Computed values

Task: estimate the AM05 result for MnLa$_{2}$O$_{4}$ in I4/mmm.
Answer: N(E) within ~0.4 eV of E$_{F}$ 0.288 states/eV per atom, degree of spin polarisation around E$_{F}$ -55.32 % and maximum site-projected spin moment 2.780 Bohr magnetons